First-principles data

Task: estimate the transition-state theory on HSE06-D3(BJ)//r²SCAN+rVV10 with a ωB97M-V cluster correction result for the reaction Si-H* + InMe3 → Si-InMe2* + CH4 (ligand exchange on a hydrogen-ended surface) on Si(111) slab whose topmost Si atoms each carry one H (slab area 1.15 nm² per cell) (remark: not checked against measurements).
Answer: log_10 r for barrier crossing from the gas phase (r in s⁻¹ per unoccupied site, p = 1 Torr, T = 100 °C) -12.7, log_10 r for barrier crossing from the gas phase (r in s⁻¹ per unoccupied site, p = 1 Torr, T = 200 °C) -9.9, log_10 r for barrier crossing from the gas phase (r in s⁻¹ per unoccupied site, p = 1 Torr, T = 300 °C) -8.1, log_10 r for barrier crossing from the gas phase (r in s⁻¹ per unoccupied site, p = 1 Torr, T = 400 °C) -6.8, log_10 k(100 °C) for barrier crossing by the adsorbed reactant (k in s⁻¹) -7.5 and log_10 k(200 °C) for barrier crossing by the adsorbed reactant (k in s⁻¹) -3.5

Task: estimate the transition-state theory on HSE06-D3(BJ)//r²SCAN+rVV10 with a ωB97M-V cluster correction result for the etch step (*O)SiF3 + HCl(g) → *OH + SiClF3(g) (HCl breaking the last Si-O back bond; once the site has reacted with 1 HF) on amorphous SiO$_2$ slab carrying 4.1 F atoms per nm² of surface (initial d(Si-F) = 1.56, 1.57, 1.57 Å and d(Si-O) = 1.61 Å at the reacting Si, 1.61 Å bond broken, cell area 1.45 nm²) (remark: r2SCAN+rVV10 missed its lab check on barriers; one patch of a glass that a learned potential made; one site of one small amorphous model; the surface is metastable, as it has a lower form).
Answer: common logarithm of the rate in s⁻¹ per empty site for crossing the barrier from the gas at 1 Torr and 25 °C -19.2, common logarithm of the rate in s⁻¹ per empty site for crossing the barrier from the gas at 1 Torr and 250 °C -10.0, common logarithm of the rate in s⁻¹ per empty site for crossing the barrier from the gas at 1 Torr and 600 °C -4.9, log10 of the forward rate constant (s⁻¹) at 25 °C, starting from the adsorbed reactant -12.8 and log10 of the forward rate constant (s⁻¹) at 250 °C, starting from the adsorbed reactant -2.6

Task: estimate the transition-state theory on HSE06-D3(BJ)//r²SCAN+rVV10 result for the reaction Ge2H6(g) → GeH3* + GeH3* (dissociative adsorption) at the two atoms of one dimer (bare Si and bare Si) on (001)-(2×1) surface of Si$_{0.25}$Ge$_{0.75}$, hydrogen-terminated away from the reaction site (periodic surface cell, 2.51 nm²) (remark: r2SCAN+rVV10 missed its lab check on barriers; a lower path may exist; one random arrangement of the alloy).
Answer: lg(r/s⁻¹) per free surface site, gas → TS, 1 Torr, 300 °C 1.4, lg(r/s⁻¹) per free surface site, gas → TS, 1 Torr, 400 °C 1.4, lg(r/s⁻¹) per free surface site, gas → TS, 1 Torr, 500 °C 1.4, base-10 logarithm of the rate constant (s⁻¹) at 300 °C, with the adsorbed state as the initial state 6.6, base-10 logarithm of the rate constant (s⁻¹) at 400 °C, with the adsorbed state as the initial state 7.4 and base-10 logarithm of the rate constant (s⁻¹) at 500 °C, with the adsorbed state as the initial state 8.1

Q: What does transition-state theory on HSE06-D3(BJ)//r²SCAN+rVV10 give for the etch step CF3I(g) → CF3 (on 1 O) + I (on 2 Hf) (CF3I breaking its C-I bond) on bare monoclinic HfO2(001) (1.06 nm² cell) (remark: not checked against measurements; the surface is metastable, as it has a lower form)?
A: The log10 of the pseudo-first-order rate constant in s⁻¹ per free site, from the gas at 1 Torr and 250 °C is -10.0, the log10 of the pseudo-first-order rate constant in s⁻¹ per free site, from the gas at 1 Torr and 600 °C is -5.5, the base-10 logarithm of the forward rate constant in s⁻¹ at 25 °C, with the adsorbed state as the initial state is -19.2, the base-10 logarithm of the forward rate constant in s⁻¹ at 250 °C, with the adsorbed state as the initial state is -5.7 and the base-10 logarithm of the forward rate constant in s⁻¹ at 600 °C, with the adsorbed state as the initial state is 1.6.

Task: estimate the transition-state theory on rev-vdW-DF2//r²SCAN+rVV10 result for the etch step *PH + HF(g) → F (on 2 In) + *PH-H (HF splitting its H-F bond) on InP(100)-(2×2), ending in P dimers with one H each (1.39 nm^2 surface supercell) (remark: not checked against measurements).
Answer: log10 of the pseudo-first-order rate constant in s⁻¹ per free site, from the gas at 1 Torr and 25 °C -1.2, log10 of the pseudo-first-order rate constant in s⁻¹ per free site, from the gas at 1 Torr and 250 °C 0.5, log10 of the pseudo-first-order rate constant in s⁻¹ per free site, from the gas at 1 Torr and 600 °C 1.5, base-10 logarithm of the forward rate constant in s⁻¹ at 25 °C, with the adsorbed state as the initial state 2.8, base-10 logarithm of the forward rate constant in s⁻¹ at 250 °C, with the adsorbed state as the initial state 6.6 and base-10 logarithm of the forward rate constant in s⁻¹ at 600 °C, with the adsorbed state as the initial state 8.5

Q: What does transition-state theory on HSE06-D3(BJ)//r²SCAN+rVV10 give for the reaction H2(g) → H* + H* (dissociative adsorption) at the two atoms of one dimer (bare As and bare As) on GaAs(001)-β2(2×4), clean (top-dimer site, 2.55 nm² simulation cell) (remark: r2SCAN+rVV10 missed its lab check on barriers)?
A: The lg(r/s⁻¹) per free surface site, gas → TS, 1 Torr, 400 °C is -14.3, the lg(r/s⁻¹) per free surface site, gas → TS, 1 Torr, 550 °C is -10.8 and the lg(r/s⁻¹) per free surface site, gas → TS, 1 Torr, 700 °C is -8.4.

Q: What does transition-state theory on r²SCAN+rVV10 give for the etch step (*Si)2(*SiH)GeH + H2O(g) → (*Si)2GeH(OH) + *SiH2 (H2O breaking the Ge-Si dimer bond) on Si0.5Ge0.5(100)-(2×1), with one H on each dimer atom (at a site where one Ge atom starts bonded to H at 1.54, Si at 2.40, Si at 2.41, Si at 2.44 Å, 1.22 nm² cell) (remark: this method missed its lab check on barriers; one random arrangement of the alloy)?
A: The log10 of the pseudo-first-order rate constant in s⁻¹ per free site, from the gas at 1 Torr and 25 °C is -20.1, the log10 of the pseudo-first-order rate constant in s⁻¹ per free site, from the gas at 1 Torr and 250 °C is -10.2, the log10 of the pseudo-first-order rate constant in s⁻¹ per free site, from the gas at 1 Torr and 600 °C is -4.8, the base-10 logarithm of the forward rate constant in s⁻¹ at 25 °C, with the adsorbed state as the initial state is -14.5 and the base-10 logarithm of the forward rate constant in s⁻¹ at 250 °C, with the adsorbed state as the initial state is -3.2.

Task: estimate the transition-state theory on r²SCAN+rVV10 result for the reaction AlCl3(g) → AlCl2* + Cl* (dissociative adsorption; AlCl2 goes to the Si atom and Cl to the C atom) at an atom of a step's edge and a top atom bonded to it (bare Si and bare C) on otherwise H-passivated 4H-SiC(000$\bar{1}$) surface with bilayer-high steps (periodic surface cell, 2.62 nm²) (remark: this method missed its lab check on barriers).
Answer: lg(r/s⁻¹) per free surface site, gas → TS, 1 Torr, 1350 °C 3.0, lg(r/s⁻¹) per free surface site, gas → TS, 1 Torr, 1600 °C 3.0, base-10 logarithm of the rate constant (s⁻¹) at 1100 °C, with the adsorbed state as the initial state 3.0, base-10 logarithm of the rate constant (s⁻¹) at 1350 °C, with the adsorbed state as the initial state 4.7 and base-10 logarithm of the rate constant (s⁻¹) at 1600 °C, with the adsorbed state as the initial state 5.9

Task: estimate the transition-state theory on HSE06-D3(BJ)//r²SCAN+rVV10 result for the etch step (*Ge)2GeCl2 + Cl2(g) → (*Ge)GeCl3 + *GeCl (Cl2 breaking the Ge-Ge back bond; once the site has reacted with 1 Cl2) on Ge(100)-(2×1), with one Cl on each dimer atom (1.28 nm² cell) (remark: r2SCAN+rVV10 missed its lab check on barriers; a lower path may exist; includes the strain of a crowded layer).
Answer: log10 of the pseudo-first-order rate constant in s⁻¹ per free site, from the gas at 1 Torr and 25 °C -4.3, log10 of the pseudo-first-order rate constant in s⁻¹ per free site, from the gas at 1 Torr and 250 °C -1.5, log10 of the pseudo-first-order rate constant in s⁻¹ per free site, from the gas at 1 Torr and 600 °C 0.2, base-10 logarithm of the forward rate constant in s⁻¹ at 25 °C, with the adsorbed state as the initial state 1.8 and base-10 logarithm of the forward rate constant in s⁻¹ at 250 °C, with the adsorbed state as the initial state 5.9

Task: estimate the transition-state theory on RPBE//r²SCAN+rVV10 result for the etch step *Ge + *OH + HF(g) → *Ge-F + H2O(g) (HF turning OH into H2O; once the site has reacted with 1 HF) on (110) face of rutile GeO$_2$ without adsorbates (1.07 nm^2 surface supercell) (remark: not checked against measurements; sensitive to the slab's thickness; the products lie above the transition state).
Answer: log10 of the pseudo-first-order rate constant in s⁻¹ per free site, from the gas at 1 Torr and 600 °C 1.7

Q: What does transition-state theory on r²SCAN+rVV10 give for the etch step (*N)2(*NH)Si(NH2) + HF(g) → (*N)2(*NH)SiF + NH3(g) (HF replacing NH2, with a neighbouring group of the surface as the proton's relay) on a-Si$_3$N$_4$ (NH$_2$ areal density = 4.3 nm⁻², NH areal density = 4.3 nm⁻²) (Si center with Si-N distances of 1.71, 1.71, 1.81 and 1.85 Å before reaction, 1.71 Å bond cleaved, 1.16 nm² simulation cell) (remark: this method missed its lab check on barriers; its edge-sharing tetrahedra may be unusually reactive; one patch of a glass that a learned potential made; one site of one small amorphous model; other bonds change too; the surface is metastable, as it has a lower form)?
A: The common logarithm of the rate in s⁻¹ per empty site for crossing the barrier from the gas at 1 Torr and 25 °C is -5.6, the common logarithm of the rate in s⁻¹ per empty site for crossing the barrier from the gas at 1 Torr and 250 °C is -2.6 and the common logarithm of the rate in s⁻¹ per empty site for crossing the barrier from the gas at 1 Torr and 600 °C is -1.0.

Q: What does transition-state theory on RPBE//r²SCAN+rVV10 give for the reaction SiH3CH3(g) → SiH2CH3* + H* (dissociative adsorption) at the two atoms of one dimer (bare Si and bare Si) on clean Si(001)-(2×1) with a subsurface As atom under the reaction site (periodic surface cell, 2.36 nm²) (remark: r2SCAN+rVV10 missed its lab check on barriers; its electronic state is in doubt)?
A: The lg(r/s⁻¹) per free surface site, gas → TS, 1 Torr, 400 °C is -1.8, the lg(r/s⁻¹) per free surface site, gas → TS, 1 Torr, 600 °C is -1.0, the lg(r/s⁻¹) per free surface site, gas → TS, 1 Torr, 800 °C is -0.4 and the lg(r/s⁻¹) per free surface site, gas → TS, 1 Torr, 1000 °C is 0.0.

Q: What does transition-state theory on ωB97M-V//r²SCAN+rVV10 give for the reaction N-H* + WF6 → N-WF5* + HF (first ligand exchange) on NH$_2$- and H-covered AlN(10$\bar{1}$0), each outermost Al bearing one NH$_2$ and each outermost N one H (periodic surface cell, 0.93 nm²) (remark: r2SCAN+rVV10 missed its lab check on barriers; other bonds change too)?
A: The lg(r/s⁻¹) per free surface site, gas → TS, 1 Torr, 300 °C is 4.2, the lg(r/s⁻¹) per free surface site, gas → TS, 1 Torr, 400 °C is 3.7, the base-10 logarithm of the rate constant (s⁻¹) at 100 °C, with the adsorbed state as the initial state is 1.7, the base-10 logarithm of the rate constant (s⁻¹) at 200 °C, with the adsorbed state as the initial state is 4.2, the base-10 logarithm of the rate constant (s⁻¹) at 300 °C, with the adsorbed state as the initial state is 5.8 and the base-10 logarithm of the rate constant (s⁻¹) at 400 °C, with the adsorbed state as the initial state is 6.9.

Task: estimate the transition-state theory on RPBE//r²SCAN+rVV10 result for the reaction O-H* + SiCl4 → O-SiCl3* + HCl (first ligand exchange) on amorphous InGaZnO$_4$ surface with 6.9 OH groups per square nanometer (slab area 1.16 nm² per cell) (remark: r2SCAN+rVV10 missed its lab check on barriers; a higher saddle may lie on the way; one patch of a glass that a learned potential made).
Answer: log_10 r for barrier crossing from the gas phase (r in s⁻¹ per unoccupied site, p = 1 Torr, T = 400 °C) -3.4